DFT results

PBEsol+D3(BJ) gives Cu substituting for Mg in Ca2MgSi2O7 (space group P-421m) (1 in 4) a total spin moment per cell of 1 μB and a maximum local spin moment of 0.600 μB.

HSE06 predicts that a neutral Cu vacancy in Li2Cu2TeO6 (space group C2/m) (33-atom cell) has a total spin moment per cell of 1 μB and a maximum local spin moment of 0.746 μB.

r²SCAN+rVV10 gives Si substituting for As in Ga6N2P3As (space group P3m1) (1 in 4) (remark: doubtful: the moment doesn't fit the electron count, so bands are partly filled on this k-mesh) a total spin moment per cell of 0.556 μB and a maximum local spin moment of 0.104 μB.

PBEsol predicts that a neutral P vacancy in BaSrPBr (space group R3m) (28-atom cell) (remark: doubtful) has a total spin moment per cell of 0.123 μB and a maximum local spin moment of 0.002 μB.